According to RPBE + transition-state theory with a kT/h prefactor, an O vacancy near the SiO₂ interface on the polar faces of 4H-SiC (model 3) (5.6 Å into the amorphous SiO2 from interface 1, the Si face, (0001), of 4H-SiC against SiO2, total charge 0, reaction: Si-Si + H2 → Si-H + H-Si) (remark: one path at one site in one model; may include a change elsewhere in the stack; not checked against measurements) has a log10 of the zero-point-corrected forward rate per second (at 125 °C) of -15.8, a log10 of the zero-point-corrected forward rate per second (at 400 °C) of -3.8, a log10 of the zero-point-corrected reverse rate per second (at 125 °C) of -24.7 and a log10 of the zero-point-corrected reverse rate per second (at 400 °C) of -9.1.
According to RPBE + transition-state theory with a kT/h prefactor, a regular Si-N bond near the interface of Si₃N₄ on Si(001) (1.8 Å into the amorphous Si3N4 from interface 1, total charge 0, reaction: among the atoms of Si-N + H2O, a step that breaks Si-N and O-H and forms Si-O and N-H) (remark: one path at one site in one model; a more direct path may be much lower; not checked against measurements) has a log10 of the zero-point-corrected forward rate per second (at 125 °C) of -1.1, a log10 of the zero-point-corrected forward rate per second (at 400 °C) of 4.8, a log10 of the zero-point-corrected reverse rate per second (at 125 °C) of -2.7 and a log10 of the zero-point-corrected reverse rate per second (at 400 °C) of 3.9.
At the HSE06 + transition-state theory with a kT/h prefactor level, Si dangling bond back-bonded to two N and one O near the Si₄O₅N₂/Si(001) interface (1.9 Å into the amorphous Si4O5N2 from interface 1, total charge 0, reaction: Si-H + H2S → Si-SH + H2) (remark: one path at one site in one model; an end point may not be fully relaxed; not checked against measurements) shows a log10 of the zero-point-corrected forward rate per second (at 125 °C) of -15.0 and a log10 of the zero-point-corrected forward rate per second (at 400 °C) of -3.4.
At the HSE06 + transition-state theory with a kT/h prefactor level, an unsaturated bond on a Si atom bonded to three other Si atoms, close to the interface of Al₂O₃ on Si(001) (0.5 Å into the Si from interface 2, the lower (001) face of Si against Al2O3, total charge 0, reaction: Si-F + H2O → Si-OH + HF) (remark: one path at one site in one model; an end point may not be fully relaxed; more than one step, with one saddle converged; not checked against measurements) shows a log10 of the zero-point-corrected forward rate per second (at 125 °C) of -4.3 and a log10 of the zero-point-corrected forward rate per second (at 400 °C) of 3.0.
At the RPBE + transition-state theory with a kT/h prefactor level, an O vacancy near the SiO₂/polar-GaN interfaces (3.0 Å into the amorphous SiO2 from interface 1, the Ga face, (0001), of GaN against SiO2, total charge 0, reaction: among the atoms of Si-Si + HF, a step that breaks Ga-F, Si-Si and O-H and forms Ga-H, Si-F and Si-F) (remark: one path at one site in one model; a more direct path may be much lower; more than one step, with one saddle converged; not checked against measurements) shows a log10 of the zero-point-corrected forward rate per second (at 125 °C) of -1.1, a log10 of the zero-point-corrected forward rate per second (at 400 °C) of 4.9, a log10 of the zero-point-corrected reverse rate per second (at 125 °C) of -14.6 and a log10 of the zero-point-corrected reverse rate per second (at 400 °C) of -3.1.
According to HISS + transition-state theory with a kT/h prefactor, a regular Si-N bond near the interface of nitrided SiO₂ on the Si(001) surface (1.5 Å into the amorphous SiO2 from interface 1, total charge 0, reaction: Si-N + NH3 → Si-NH2 + H-N) (remark: one path at one site in one model; not checked against measurements) has a log10 of the zero-point-corrected forward rate per second (at 125 °C) of 2.6, a log10 of the zero-point-corrected forward rate per second (at 400 °C) of 7.1, a log10 of the zero-point-corrected reverse rate per second (at 125 °C) of 7.7 and a log10 of the zero-point-corrected reverse rate per second (at 400 °C) of 10.1.
According to r2SCAN+rVV10 + transition-state theory with a kT/h prefactor, an O vacancy near the GeO₂/Ge(001) interface (model 2) (1.5 Å into the Ge from interface 1, total charge 0, reaction: Ge-Ge + H2 → Ge-H + H-Ge) (remark: one path at one site in one model; not checked against measurements) has a log10 of the zero-point-corrected forward rate per second (at 125 °C) of -18.1 and a log10 of the zero-point-corrected forward rate per second (at 400 °C) of -5.2.
According to HSE06 + transition-state theory with a kT/h prefactor, V_N near the Al₂SiO₅/GaN(0001) interface (4.1 Å into the GaN from interface 1, the Ga face, (0001), of GaN against Al2SiO5, total charge +2, reaction: H in the N vacancy → the vacancy + H on a nearby anion) (remark: one path at one site in one model; not checked against measurements) has a log10 of the zero-point-corrected forward rate per second (at 125 °C) of -15.6, a log10 of the zero-point-corrected forward rate per second (at 400 °C) of -3.7, a log10 of the zero-point-corrected reverse rate per second (at 125 °C) of -3.8 and a log10 of the zero-point-corrected reverse rate per second (at 400 °C) of 3.2.
According to r2SCAN+rVV10 + transition-state theory with a kT/h prefactor, a Si dangling bond (backed by three Si, a centre of the Pb family) near the interface of SiO2 on Si0.75Ge0.25(110) strained to Si (0.7 Å into the Si0.75Ge0.25 from interface 2, total charge 0, reaction: Si-H + H2O → Si-OH + H2) (remark: one path at one site in one model; the bonds that change differ from those named; the reactants have a lower arrangement; not checked against measurements) has a log10 of the zero-point-corrected forward rate per second (at 125 °C) of -1.7 and a log10 of the zero-point-corrected forward rate per second (at 400 °C) of 4.5.
At the HISS + transition-state theory with a kT/h prefactor level, an O vacancy near the interface of amorphous Hf0.5Zr0.5O2 on amorphous SiO2 (1.2 Å into the amorphous Hf0.5Zr0.5O2 from interface 1, total charge 0, reaction: the O vacancy + H2 → 2 H on its cations) (remark: one path at one site in one model; may include a change elsewhere in the stack; the start differs between HSE06 and r2SCAN; not checked against measurements) shows a log10 of the zero-point-corrected forward rate per second (at 125 °C) of 6.4 and a log10 of the zero-point-corrected forward rate per second (at 400 °C) of 9.3.
At the r2SCAN+rVV10 + transition-state theory with a kT/h prefactor level, V_O near the a-La₂O₃/a-SiO₂ interface (1.2 Å into the amorphous SiO2 from interface 1, total charge 0, reaction: Si-Si + H2O → Si-OH + H-Si) (remark: one path at one site in one model; a route with other bond changes is lower; the reactants have a lower arrangement; not checked against measurements) shows a log10 of the zero-point-corrected forward rate per second (at 125 °C) of -5.7 and a log10 of the zero-point-corrected forward rate per second (at 400 °C) of 2.1.
At the HSE06 + transition-state theory with a kT/h prefactor level, an intact Hf–O bond near the interface of monoclinic-phase HfO₂(001) on amorphous SiO₂ (0.3 Å into the monoclinic HfO2 from interface 1, total charge 0, reaction: Hf-O + H2S → Hf-SH + H-O) (remark: one path at one site in one model; not checked against measurements) shows a log10 of the zero-point-corrected forward rate per second (at 125 °C) of 5.1, a log10 of the zero-point-corrected forward rate per second (at 400 °C) of 8.5, a log10 of the zero-point-corrected reverse rate per second (at 125 °C) of 8.0 and a log10 of the zero-point-corrected reverse rate per second (at 400 °C) of 10.3.